First-principles data

| crystal | case | functional | remark | result |
|---|---|---|---|---|
| clean anatase TiO2(101) | Cl atom (bonded to Zr, and to Ti of the surface; one of 3 alike) of intact adsorbed ZrCl4, surface coverage 0.86 nm⁻² | r²SCAN+rVV10 | - | bonded Cl–Zr distance 2.58 Å; bond length between adsorbate Cl and surface Ti 2.48 Å; height relative to the topmost heavy atom of the surface before adsorption 1.6 Å |
| bare Si(111), with adatoms and rest atoms (2×2) | Cl atom (in Cl3Zr; bonded to Zr; one of 3 alike) of reacted ZrCl4 (split into Cl3Zr (on Si) and Cl (on Si)), coverage 0.65 per nm² | r²SCAN+rVV10 | the real surface's full reconstruction is left out; other products may be lower | bonded Cl–Zr distance 2.34 Å; height relative to the topmost heavy atom of the surface before adsorption 3.3 Å |